PBE+U gives AgAuNi2O4 (P63/mmc) a largest spin moment on one atom of 1.570 μB. DFT-PBEsol gives trigonal ordered CuGa₀.₅Al₀.₅O₂ (P-3m1) (+1.2% equibiaxial strain in (10-10)) an energy relative to the unstrained cell of 4.015 meV/atom and a mean in-plane stress, positive in tension of 5.029 GPa. WC+U predicts that rhombohedral YCrO₃ (yttrium orthochromite) (R-3c) has a net moment of 0.00 μB/atom. PET-OMat-S (machine-learned potential) gives MoTa2VO8 (Cm) (+0.5% biaxial strain in the (001) plane) an energy relative to the unstrained cell of 0.681 meV/atom and a mean in-plane stress, positive in tension of 1.544 GPa.